DFT results

1. VMoW2Te8 (P3m1): HSE06 hybrid DFT calculated widest gap near the Fermi level 0.447 eV